Calculated properties

With PBEsol ΔSCF on r2SCAN+rVV10 geometries, we obtain for a Cl atom (bonded to Al and 2 Ni of the surface) of reacted PCl3 (split into P (on Al and Ni) and 3 × Cl (on Al and Ni)) on pristine NiAl(110) (coverage 1.08 per nm²) (remark: its lab check passed, but had no case like this; other products may be lower) a core-level Cl 2p3/2 binding energy (from the Fermi level, calibrated to one measured line) of 199.02 eV.
Calculations on a Cd substitutional in diamond (carbon) (in its lowest form at each charge) with HSE (remark: it may have changed its form) yield a transition level above the valence band top at +1% strain under uniaxial stress along [110] in the most favourable orientation (+1/0) of 1.437 eV.
Calculations on the reaction Si3H8 → SiH2(SiH3)* + SiH3* (opening one of the surface's Si-O bonds) on dehydrated surface of amorphous SiO2 bearing strained, exposed Si centers and 1.4 free OH groups per square nanometer (1.45 nm² cell) with r2SCAN+rVV10 (remark: this method missed its lab check on barriers; one patch of a glass that a learned potential made; the slab has a lower form) yield an activation barrier (from the adsorbed state) of 1.13 eV and a transition-state energy (relative to the separated reactants) of 0.56 eV.
Calculations on an O atom (of a hydroxyl; neighbours Ga at 1.92 Å (which has 5 O), Zn at 2.01 Å (4 O), In at 2.50 Å (5 O); H at 0.971 Å; 0.97 Å from the defect) at interstitial H (charge -1; as a hydroxyl; nearest metals Zn at 2.4 Å, Ga at 2.4 Å, Ga at 2.5 Å, In at 2.7 Å and Zn at 2.7 Å) in a-InGaZnO4 (cooling rate 270 K/ps) with LAK on r2SCAN geometries (remark: such values missed their lab check; a learned potential made the glass; the structure isn't a minimum in HSE06; it may ionize in a larger cell; metals trap two of the electrons, and in HSE06 such forms are almost never as stable as charge +1) yield a quadrupole coupling C_Q of ¹⁷O of 6.70 MHz and a field-gradient asymmetry η of 0.85.